- Pt$_2$Ge$_3$Se$_5$ [No. 166]: PET-MAD-S 1.6 (machine-learned potential) (remark: without LO-TO splitting) highest zone-center phonon 180 cm-1
- NiAs-type NbS [P63/mmc], -0.75% uniaxial strain along [11-20]: r²SCAN lattice constant a 3.298 Å, lattice constant c 6.645 Å, density 6.665 g/cm³, mean distance to the nearest neighbour 2.523 Å, shortest distance from Nb to its first shell of neighbours 2.523 Å, longest distance from Nb to its first shell of neighbours 2.524 Å [observed: unstrained NbS (NiAs type, P63/mmc): a = 3.33, c = 6.39 Å]
- MoN [No. 62], ε = -2.4% along [001], all other strain components zero: MGGAC density of states within about 0.2 eV of the Fermi level 0.366 states/eV per atom
- Mg$_2$CdSn$_3$O$_6$ [No. 8], +4.5% [100]/[010] shear strain: MGGAC electron effective mass 0.30 m_e
- TiZr2S5Se [Cm], -2.25% biaxial strain in the (001) plane: PBE0 onset of strong absorption (10 per μm) 2.507 eV, reflectance at 589 nm 31.70 %, refractive index at 589 nm 3.575, extinction coefficient at 589 nm 0.067, refractive index at 193 nm 2.441, extinction coefficient at 193 nm 1.530
- Ta$_{10}$Si$_6$C [No. 162]: r²SCAN calculated band gap 0.0 eV
- Ta$_4$FeCu$_3$ [No. 47]: LDA+SOC density of states within about 0.2 eV of the Fermi level 0.771 states/eV per atom, largest spin moment on one atom 0.679 μB, largest orbital moment on one atom, in size 0.025 μB
- Hf4ZrAg5 [P4/mmm]: GGA-PBEsol (remark: doubtful) density of states within about 0.2 eV of the Fermi level 0.952 states/eV per atom
- Cs$_3$NaTe$_4$ [No. 71]: SCAN+rVV10 calculated band gap 0.5 eV
- CrWPt6 [P-6m2]: GGA-PBEsol (remark: doubtful: two programs disagree under PBEsol) formation energy -0.2 eV/atom
- TlRhCrO$_6$ [No. 149]: r²SCAN (remark: doubtful) calculated band gap 0.0 eV
- Zr$_4$TiZn$_5$ [No. 123]: SevenNet-0 (machine-learned potential) volume 18 Å³/atom